Computed values

Formula; Space group; Theory; Result
Cl2Ni2O8SrTe3; P21/c; r²SCAN+U+rVV10; "hole effective mass at 23° from the a* axis 4.2 mₑ; hole effective mass along b 6.1 mₑ; effective mass of holes at an angle of 6° to [10−1] 8.0 mₑ"
CoCuS2; R-3m; DFT (r2SCAN); "modulus of rigidity (G) 38.2 GPa; modulus of elasticity in tension 103 GPa; Poisson's ratio ν 0.34; calculated density 4.82 g/cm3; bulk modulus 103 GPa; universal anisotropy index (5G_V/GR + KV/KR − 6) 4.7"
TaW3; Cmcm; DFT (r2SCAN); "interband ε2 at 0.5 eV 44; interband ε2 at 0.75 eV 31; interband ε2 at 1 eV 32; interband ε2 at 1.25 eV 34; interband ε2 at 1.5 eV 31; interband ε2 at 2 eV 20"
Au2SnTe2; R-3m; r²SCAN+rVV10; formation enthalpy -0.03 eV/atom